crystal	system	functional	remark	area-normalised count of contacts from film zirconium to electrode molybdenum [per nm²]	shortest distance from a film zirconium atom to an electrode molybdenum atom [Å]	avg. contact length, film Zr to electrode Mo [Å]
a shorted capacitor of polar (Pca21) Hf0.5Zr0.5O2 (111) between Mo(111) electrodes	6 cation planes thick, ordered alloy, bcc Mo strained to fit the film, abrupt single-domain model, polarization counted from cubic fluorite, at the interface that the polarization points toward	r2SCAN+rVV10	not checked against measurements; the electrode is strained by up to 7.2%	15.5	3.12	3.52